MACE-MPA-0 (machine-learned potential) run on Ag3KRb2C6 (C2/m, #12) finished: arithmetic mean of the Voigt and Reuss shear moduli = 16.17 GPa, aggregate Young's modulus Y (VRH) = 41.91 GPa, maximum phonon frequency at Γ (simulation cell) = 1919 cm-1, mixing energy relative to KAgC2 and RbAgC2 in the P4/mmm structure = 1.739 meV/atom, polycrystalline Poisson's ratio ν (Hill average) = 0.296, longitudinal wave speed cL in a polycrystal = 4.194 km s⁻¹